lanthanum palladium antimonide (LaPdSb2) (space group P4/nmm, tetragonal), (100) surface plane, 6.7 Å thick; PBEsol; work function 3.88 eV
chromium aluminum carbide (Cr2AlC) (space group R-3m, rhombohedral), (11-20) surface plane, 5.6 Å thick; r2SCAN; work function 4.21 eV
Ta5Cu (space group C2/m), (110) surface, 6.4 Å film; HSE12s; work function 4.05 eV
WSnS2Te2 (space group Cm, monoclinic), sheet, 2-layer stack; r2SCAN (remark: doubtful); work function 5.41 eV
intermetallic CaRhIrSn2 (100) surface (space group P4/nmm, tetragonal), 8.8 Å thick; PBEsol; work function 4.11 eV
intermetallic Sc2Cu2Bi (101) surface (space group P4/mbm, tetragonal), 6.7 Å thick; LDA; work function 3.02 eV
intermetallic PtPd3 (100) surface (space group I4/mmm, tetragonal), 5.8 Å thick; HSE06; work function 5.34 eV
platinum vanadium telluride (PtV2Te6), As_Te center (next to 1 Pt and 2 V) in a sheet, site fraction 1/18; HSE06; work function 5.12 eV
intermetallic SrAu2AgAl2 (11-20) surface (space group P-3m1, trigonal), 8.8 Å thick; r2SCAN+rVV10; work function 4.03 eV
protactinium oxide (PaO2) (space group Fm-3m, cubic), (311) surface plane, 8.1 Å thick; r2SCAN+D4; work function 2.89 eV
intermetallic Ca2YGa6, (10-10) film, ~13 Å thick ({11-20} of the parent hexagonal lattice), outermost Ca replaced by Cd; HSE06; work function 4.57 eV
intermetallic La3Pd2NiSn3 (10-10) surface (space group P-62m, hexagonal), 13.1 Å thick; HSE12s; work function 2.70 eV
La3RhAl3Ge2 (space group P-62m), (10-10) surface, 12.5 Å film; HSE06; work function 2.61 eV
hafnium tantalum silicide (Hf2Ta3Si4) (space group P21/c, monoclinic), (100) surface plane, 12.8 Å thick; HISS; work function 4.78 eV
BaSr4Ca8 (space group C2/m), (110) surface, 10.3 Å film; r2SCAN+SOC; work function 2.66 eV
intermetallic CuInSn (11-20) surface (space group R-3m, rhombohedral), 4.5 Å thick; MS0; work function 4.18 eV